Computed values

| crystal | symmetry | case | theory | remark | WF [eV] |
|---|---|---|---|---|---|
| Ta3TiC4 | R-3m | (11-20) surface, 6.2 Å film | r2SCAN meta-GGA | - | 4.14 |
| Ti2NiAl3 intermetallic | - | slab cut parallel to the (10-10) plane, about 9 Å thick (on the ordered crystal's own axes) | HSE12 | doubtful | 4.02 |
| NbW intermetallic | Amm2 | (1 1 0) surface, 8.3 Å film | DFT (PBEsol) | - | 3.98 |
| MgAg3ZnGa intermetallic | P21/m | (0 0 1) surface, 8.9 Å film | HISS | doubtful | 4.03 |
| Sc3SeS2 | Immm | (001) surface, 11.1 Å film | optB86b-vdW | - | 3.16 |
| CaYPt2 intermetallic | P4/mmm | (1 1 0) surface, 7.3 Å film | HISS+SOC | - | 3.42 |
| La2NiGa10 intermetallic | I4/mmm | (1 0 1) surface, 4.2 Å film | r2SCAN meta-GGA | - | 4.00 |
| lanthanum gold zinc silicide (La2AuZnSi2) | P-6m2 | (11-20) surface, 10.6 Å film | r2SCAN+SOC | - | 3.61 |
| ZrRhCuIn | - | (110) film, about 9 Å thick | DFT-LDA | - | 3.93 |
| RhPd5 intermetallic | P4/mmm | (1 1 0) surface, 7.7 Å film | TASK | - | 4.62 |
| tantalum telluride (Ta2Te3) | - | point defect S_Te (site 1 of 3) in a sheet, 1 in 18 | r2SCAN meta-GGA | - | 4.44 |
| Ag8Cu | R-3 | (0001) surface, 13.8 Å film | r2SCAN+SOC | - | 4.37 |
| gold silver germanide (Au6Ag2Ge) | Cmmm | (0 1 0) surface, 14.1 Å film | r2SCAN+SOC | - | 4.94 |
| Zr3Ir2NiZnAl2(0 1 0) slab | Amm2 | 6.1 Å film | HSE06 hybrid DFT | - | 3.64 |
| SrAu2In intermetallic | P63/mmc | (10-10) surface, 4.1 Å film | r2SCAN meta-GGA | - | 3.26 |
| Co2Ga2Sn intermetallic | P-3m1 | (0001) surface, 4.9 Å film | mBEEF | - | 4.93 |
| calcium scandium selenide (CaScSe2) | - | slab cut parallel to the (100) plane, about 8 Å thick ({110} on the underlying cubic axes), with Sr for the outermost Ca | DFT (PBEsol) | - | 2.66 |
| RhPtPd4 intermetallic | C2/m | (0 0 1) surface, 12.6 Å film | r2SCAN meta-GGA | - | 4.90 |
| iron zirconium germanide (Fe6ZrGe4) | R-3m | (0001) surface, 6.6 Å film | r2SCAN meta-GGA | not the ground state | 5.11 |
| D023 MgAg3(1 0 0) slab | I4/mmm | 8.1 Å film | r2SCAN meta-GGA | - | 3.94 |
| Sc2Pt2Ga | Immm | (100) surface, 6.3 Å film | HSE06 hybrid DFT | - | 3.97 |
| Nb3Pd2 intermetallic | I4/mmm | (1 0 1) surface, 8.3 Å film | DFT (PBEsol) | - | 4.34 |
| palladium silver telluride (Pd3AgTe) | P21/m | (0 1 0) surface, 7.1 Å film | DFT (PBEsol) | - | 4.83 |
| Ti3Ir2Pd | P4/mmm | (110) surface, 8.1 Å film | r2SCAN+SOC | - | 4.05 |
| gallium tin antimonide (GaSn2Sb) | I-42d | (1 1 0) surface, 4.5 Å film | HSEsol | - | 4.38 |
| barium palladium aluminum silicide (BaPdAlSi2) | I-4m2 | (1 0 0) surface, 4.3 Å film | HSE06 hybrid DFT | - | 3.22 |
| HfTaW2Si2 | Fmm2 | (110) surface, 8.7 Å film | DFT (PBEsol) | - | 4.17 |
| La2IrPd intermetallic | Fm-3m | (1 1 0) surface, 10.1 Å film | DFT-LDA | - | 2.93 |
| TiPdCuIn intermetallic | F-43m | (1 1 0) surface, 11.1 Å film | DFT-LDA | - | 4.63 |
| iron aluminum germanide (Fe3AlGe) | R-3m | (10-11) surface, 4.2 Å film | HSE06 hybrid DFT | doubtful | 4.40 |
| CaCuAl intermetallic | I4/mmm | (1 0 0) surface, 4.3 Å film | optB88-vdW | - | 3.22 |
| MnFe3Co2 intermetallic | Cmmm | (1 0 0) surface, 7.9 Å film | DFT (PBEsol) | - | 4.94 |